LaKO2 [R-3m, #166], (10-10) in-plane biaxial strain of +3.6%, no out-of-plane cell relaxation by PET-OMat-S+D3(BJ) (machine-learned potential) (remark: without LO-TO splitting) => maximum zone-center phonon frequency (no LO-TO splitting) 393 cm-1
YGd [R-3m, #166] by PET-OMat-S (machine-learned potential) (remark: not the ground state; without LO-TO splitting) => maximum zone-center phonon frequency (no LO-TO splitting) 96 cm-1